Computed values

| Compound | Method | Energy relative to the P41212 phase [meV per atom] |
|---|---|---|
| fluorite-type silicon dioxide | non-SCC DFTB (tight binding) | 1594 |